DFT results

When cubic Ag3 Pt1 (Pm3̄m) is calculated with AM05, the mean Fermi velocity ⟨vF⟩ is 8.442 10⁵ m/s.